GGA-PBEsol predicts that rhombohedral NaAg₃O₂ [R-3m] (external pressure of 7.5 GPa) has an a-axis length of 6.153 angstrom, a c lattice constant of 8.830 angstrom, a density of 6.513 g/cm^3, a mean nearest-neighbour distance of 2.000 angstrom and an average nearest-neighbor distance at the 2-coordinate Na site of 2.041 angstrom.